formula  space group  case  measured  functional  remark  surface energy σ [J/m^2]
Pt2Si2Y  P4/nmm  (1 0 0)-oriented surface, film 4.2 angstroms in thickness  -  PET-MAD-S 1.6 (machine-learned potential)  -  1.43
D022 Pd3V  I4/mmm  (1 0 0)-oriented surface, film 5.7 angstroms in thickness  -  PBE+rVV10L  doubtful: it includes the strain energy of another functional's geometry  2.20
iron diantimonide (FeSb2)  Pnnm  (0 1 0)-oriented surface, film 6.4 angstroms in thickness  -  PBEsol  doubtful  1.22
fcc cobalt  -  (1 1 1)-oriented surface, film 15.9 angstroms in thickness  Co (Fm-3m): mean surface energy 1.95 J/m² (solid-vapour, near melting point)  PBE  doubtful  2.49
LiMnS2  R-3m  (11-20)-oriented surface, film 5.3 angstroms in thickness  -  PBE  not the ground state  0.59
rubidium carbonate (Rb2CO3)  P6_3/mcm  (10-11)-oriented surface, film 4.1 angstroms in thickness  -  revPBE  doubtful: it includes the strain energy of another functional's geometry  -0.03
IrCuAl4  I422  (100) surface, 9.0 Å film  -  PBEsol  -  1.72
Al5NP4  Imm2  (1 0 0)-oriented surface, film 7.5 angstroms in thickness  -  PBE+D3(BJ)  doubtful: it includes the strain energy of another functional's geometry  1.09